DFT results

Formula & Symmetry & Functional & Result \\
\hline
Cs2NiP2 & Cmcm & HSE & calculated least direct gap 1.94 eV; calculated band gap with spin-orbit coupling 1.59 eV \\
C2H14B2N2 & P2_1/c & r²SCAN+rVV10 & electrons per atom (filled shells, C 2p) 3.2; band centre from the valence band top (filled shells, C 2p) -3.88 eV; electrons per atom (filled shells, H 1s) 0.8; band centre from the valence band top (filled shells, H 1s) -3.49 eV; electrons per atom (filled shells, B 2p) 2.3; band centre from the valence band top (filled shells, B 2p) -1.31 eV \\
Nb3Mn & Fm-3m & r²SCAN & electrons per atom (filled shells, Nb 4d) 4.3; band centre from the Fermi level (filled shells, Nb 4d) -1.85 eV; electrons per atom (filled shells, Mn 3d) 5.6; band centre from the Fermi level (filled shells, Mn 3d) -2.25 eV \\
CuLaRbO3 & C2/m & r²SCAN shifted to the HSE06 gap & refractive index at long wavelengths 2.11; electronic permittivity 4.44; refractive index at 589 nm 2.25; birefringence at long wavelengths 0.619; birefringence at 589 nm 0.898; onset of direct absorption at 1 per μm 3.39 eV \\
IrCo3 & P-6m2 & r²SCAN & interband ε2 (3 eV) 17; interband ε2 (5 eV) 5.7 \\
RhF3 & Pnma & r²SCAN & bulk modulus 66 GPa \\
Mn2Si4O11 & P-1 & r²SCAN+U & energy of formation -2.72 eV/atom \\
UPbTl2Br8 & P-1 & r²SCAN+U & mean Bader charge (Tl) 0.71 e; mean Bader charge (Pb) 1.23 e; mean Bader charge (U) 2.25 e; mean Bader charge (Br) -0.61 e \\
La5Ge2Te & I4/mcm & r²SCAN & volume 31.0 Å³/atom \\
MoNdBa2O6 & C2/m & r²SCAN+U & nearest neighbours (Mo–O) 1.91 Å; nearest neighbours (Nd–O) 2.33 Å; nearest neighbours (Ba–O) 2.77 Å \\
SnHgTl2Cl4 & C2/m & r²SCAN + SOC & valence spin splitting 0.00 meV; valence spin splitting coefficient α 0.00 eV Å; conduction spin splitting 0.00 meV; conduction spin splitting coefficient α 0.00 eV Å \\
Ba3K2I8 & C2/m & r²SCAN+rVV10 & volume 53.7 Å³/atom \\
ZnGa3 & Pm-3m & r²SCAN & electrons per atom (filled shells, Zn 3d) 10; band centre from the Fermi level (filled shells, Zn 3d) -7.76 eV; electrons per atom (filled shells, Ga 4s) 1.3; band centre from the Fermi level (filled shells, Ga 4s) -5.55 eV; electrons per atom (filled shells, Ga 4p) 2.1; band centre from the Fermi level (filled shells, Ga 4p) -4.48 eV \\
ScBiS3 & P2_1/m & r²SCAN+rVV10 & shear modulus 14.1 GPa; Young's modulus 36.6 GPa; Poisson ratio 0.30; density 4.63 g/cm³; hydrostatic bulk modulus 14.2 GPa; universal anisotropy index 23 \\
Y5In2Bi & I4/mcm & r²SCAN & electrons per atom (filled shells, Bi 6s) 1.6; band centre from the Fermi level (filled shells, Bi 6s) -11.34 eV; electrons per atom (filled shells, Bi 6p) 3.8; band centre from the Fermi level (filled shells, Bi 6p) -3.01 eV \\
Sr2NiIr2 & Immm & r²SCAN & states at the Fermi level per eV per atom of its element (Sr 4d) 0.15; states at the Fermi level per eV per atom of its element (Ni 3d) 0.53; states at the Fermi level per eV per atom of its element (Ir 5d) 0.49 \\
KAgGaF6 & C2 & HSE & calculated least direct gap 2.78 eV \\
Sr2Pd4ZnSn3 & P-4m2 & r²SCAN & energy of formation -0.71 eV/atom \\
FeRuO4 & I41md & r²SCAN+U & elastic constant (C11) 430 GPa; elastic constant (C12) 36.3 GPa; elastic constant (C13) 148 GPa; elastic constant (C33) 396 GPa; elastic constant (C44) 108 GPa; elastic constant (C66) 25.0 GPa \\
SnZn4Pd3La2 & P-4m2 & r²SCAN & mean Bader charge (La) 1.58 e; mean Bader charge (Pd) -0.97 e; mean Bader charge (Zn) -0.01 e; mean Bader charge (Sn) -0.20 e \\
orthorhombic SnLi4S4 & - & r²SCAN & volume 19.8 Å³/atom \\
BiIn4Ag & C2/m & r²SCAN & volume 26.5 Å³/atom \\
ordered MgGa0.5Al4.5 & P4/mmm & r²SCAN & colour CIELAB (L*) 95; colour CIELAB (a*) -1; colour CIELAB (b*) -1; colour CIELAB (C*) 1 \\
Ti2Cs2O5 & C2/m & HSE & calculated band gap 5.17 eV \\